Zr2TaNb2Fe (C2/m) / r²SCAN / crystal density: 9.016 g/cm3 / average distance from each atom to its closest neighbor: 2.746 Å / cell parameter a: 8.808 Å / b lattice parameter: 5.582 Å / lattice constant c: 5.222 Å / β angle of the conventional unit cell: 119.8 °
ordered BaMg₀.₂₅Cd₀.₇₅ (Im-3m) / GGA-PBEsol / crystal density: 5.197 g/cm3 / average distance from each atom to its closest neighbor: 3.615 Å / cell parameter a: 8.349 Å / average distance d_avg from Mg to the 8 nearest atoms: 3.615 Å / average distance d_avg from Cd to the 8 nearest atoms: 3.615 Å